* Sr2(CN2)F2 (space group P-3m1, No. 164): r²SCAN strongest IR peak position 2119 1/cm, integrated IR intensity (strongest peak) 1882 km/mol, sum of IR intensities 3348 km/mol, highest polar longitudinal optical phonon frequency 2184 1/cm
* Rb2CdO2 (space group Pbcn, No. 60): r²SCAN strongest IR peak position 307 1/cm, integrated IR intensity (strongest peak) 570 km/mol, sum of IR intensities 1826 km/mol, highest polar longitudinal optical phonon frequency 462 1/cm
* CaLu2O4 (space group Fd-3m, No. 227): r²SCAN strongest IR peak position 279 1/cm, integrated IR intensity (strongest peak) 3307 km/mol, sum of IR intensities 4996 km/mol, highest polar longitudinal optical phonon frequency 578 1/cm
* MgAs2O4 (space group P42/mbc, No. 135): r²SCAN strongest IR peak position 430 1/cm, integrated IR intensity (strongest peak) 1760 km/mol, sum of IR intensities 4723 km/mol, highest polar longitudinal optical phonon frequency 830 1/cm
* Ge2VO6 (space group C2/c, No. 15): r2SCAN+U and HSE06 strongest IR peak position 662 1/cm, integrated IR intensity (strongest peak) 1858 km/mol, sum of IR intensities 9211 km/mol, highest polar longitudinal optical phonon frequency 1002 1/cm
* Nb2P4O15 (space group P21, No. 4): r²SCAN strongest IR peak position 1073 1/cm, integrated IR intensity (strongest peak) 3702 km/mol, sum of IR intensities 23450 km/mol, highest polar longitudinal optical phonon frequency 1317 1/cm
* Mg10FeO11 (space group P-1): r2SCAN+U and HSE06 strongest IR peak position 405 1/cm, integrated IR intensity (strongest peak) 2843 km/mol, sum of IR intensities 13212 km/mol, highest polar longitudinal optical phonon frequency 716 1/cm
* antifluorite Rb2Te (space group Fm-3m): r2SCAN+rVV10 and r2SCAN strongest IR peak position 88 1/cm, integrated IR intensity (strongest peak) 148 km/mol, sum of IR intensities 148 km/mol, highest polar longitudinal optical phonon frequency 113 1/cm
* Ca2N2Se (space group P-1): r2SCAN and HSE06 strongest IR peak position 368 1/cm, integrated IR intensity (strongest peak) 274 km/mol, sum of IR intensities 1788 km/mol, highest polar longitudinal optical phonon frequency 413 1/cm
* Zn2MoO4(SeO3) (space group P21): r²SCAN strongest IR peak position 696 1/cm, integrated IR intensity (strongest peak) 1174 km/mol, sum of IR intensities 6908 km/mol, highest polar longitudinal optical phonon frequency 962 1/cm
* WMoS4 (space group Amm2, No. 38): r2SCAN+rVV10 and r2SCAN strongest IR peak position 381 1/cm, integrated IR intensity (strongest peak) 20.7 km/mol, sum of IR intensities 57.5 km/mol, highest polar longitudinal optical phonon frequency 459 1/cm
* weberite-type Ba2U2O7: r2SCAN+U and HSE06 strongest IR peak position 434 1/cm, integrated IR intensity (strongest peak) 1916 km/mol, sum of IR intensities 11835 km/mol, highest polar longitudinal optical phonon frequency 664 1/cm
* Sr4BiSbO (space group Cmcm, No. 63): r2SCAN+rVV10 and r2SCAN strongest IR peak position 298 1/cm, integrated IR intensity (strongest peak) 741 km/mol, sum of IR intensities 2930 km/mol, highest polar longitudinal optical phonon frequency 337 1/cm
* BaLa2Sc2O7 (space group P42/mnm): r²SCAN strongest IR peak position 319 1/cm, integrated IR intensity (strongest peak) 2133 km/mol, sum of IR intensities 12674 km/mol, highest polar longitudinal optical phonon frequency 695 1/cm
* Ag5VS4F2 (space group Amm2, No. 38): r²SCAN strongest IR peak position 425 1/cm, integrated IR intensity (strongest peak) 2061 km/mol, sum of IR intensities 5289 km/mol, highest polar longitudinal optical phonon frequency 478 1/cm
* Cd2Mn3O8 (space group C2/m): r2SCAN+U and HSE06 strongest IR peak position 421 1/cm, integrated IR intensity (strongest peak) 2174 km/mol, sum of IR intensities 11122 km/mol, highest polar longitudinal optical phonon frequency 718 1/cm